Simulation summary

When the (10-10) Hf3CN2 surface in P-3m1, #164 (d_slab = 11.2 Å) is calculated with PBE, the near-Fermi-level density of states (DOS, window half-width ≈ 0.2 eV) is 0.256 states/eV per atom.

We ran PBEsol on the (10-10) facet of silver subfluoride (Ag2F) in P-3m1, #164 (d_slab = 5.1 Å) and found that its near-Fermi-level density of states (DOS, window half-width ≈ 0.2 eV) is 0.203 states/eV per atom.

We ran PBEsol on the (11-20) HfWN2 surface in P-6m2, #187 (d_slab = 7.3 Å) and found that its near-Fermi-level density of states (DOS, window half-width ≈ 0.2 eV) is 0.282 states/eV per atom.

We ran revPBE on the (001) surface of alpha-Sr2VO4 in I4/mmm (12.8 Å film) and found that its near-Fermi-level density of states (DOS, window half-width ≈ 0.2 eV) is 0.386 states/eV per atom, its spin polarisation of the electronic states near the Fermi level is 86.85 % and its largest single-site spin moment (m_max) is 0.805 Bohr magnetons.

When the (111) LiAu3 surface in Pm-3m, #221 (d_slab = 6.9 Å) is calculated with PBEsol (remark: doubtful), the near-Fermi-level density of states (DOS, window half-width ≈ 0.2 eV) is 0.391 states/eV per atom.

When titanium monosilicide in Cmmm, #65 is calculated with PW91, the near-Fermi-level density of states (DOS, window half-width ≈ 0.2 eV) is 0.593 states/eV per atom.

We ran PBE on a (110) film of MnNi2 (approx. thickness 8 Å, Li instead of the outermost Ni) and found that its near-Fermi-level density of states (DOS, window half-width ≈ 0.2 eV) is 0.706 states/eV per atom, its spin polarisation of the electronic states near the Fermi level is -38.54 % and its largest single-site spin moment (m_max) is 3.621 Bohr magnetons.

We ran r²SCAN on the (100) In2AlP2Sb surface in I4mm, #107 (d_slab = 7.4 Å) and found that its near-Fermi-level density of states (DOS, window half-width ≈ 0.2 eV) is 0.281 states/eV per atom.

When the (100) SrCu2Sb2 surface in P4/nmm, #129 (d_slab = 4.6 Å) is calculated with vdW-DF, the near-Fermi-level density of states (DOS, window half-width ≈ 0.2 eV) is 0.505 states/eV per atom.

When the (101) surface of Zr2Fe in I4/mcm (10.4 Å film) is calculated with LDA, the near-Fermi-level density of states (DOS, window half-width ≈ 0.2 eV) is 1.265 states/eV per atom.

We ran PBE on the (110) TiNb2CN2 surface in I4mm, #107 (d_slab = 6.6 Å) and found that its near-Fermi-level density of states (DOS, window half-width ≈ 0.2 eV) is 0.438 states/eV per atom.

We ran PBE on MnP-type nickel monosilicide and found that its near-Fermi-level density of states (DOS, window half-width ≈ 0.2 eV) is 0.259 states/eV per atom.